Simulation summary

Compound	Space group	Theory	Mobility with 10¹⁹ holes per cm³ at 600 K by AMSET [cm²/(V s)]
tetragonal MgZnSi2Sb4	I-4, #82	AMSET without the carriers' screening of phonons (r²SCAN's bands fitted to HSE06's, with spin-orbit coupling)	134
CdI2-type SiS2	P-3m1, #164	AMSET without the carriers' screening of phonons (r²SCAN's bands fitted to HSE06's, with spin-orbit coupling)	12